crystal  system  theory  ⁶⁹Ga quadrupole coupling constant [MHz]  EFG asymmetry parameter η  spin-up minus spin-down electron count in the atom's Voronoi cell [electrons]  s-projected spin magnetization within the atom's PAW sphere [electrons]  atomic p spin population ρp (PAW sphere) [electrons]  d-orbital spin population in the atom's PAW sphere [electrons]
wurtzite GaN  Ge-for-Ga substitution paired with a Ga vacancy, charge 0, spin 1, about C1 symmetry, nucleus: Ga with 4 N at 1.93 to 1.96 Å, 3.33 Å from the atom with the most spin  DFT-HSE06  11.5  0.09  -0.004  -0.006  -0.011  0.009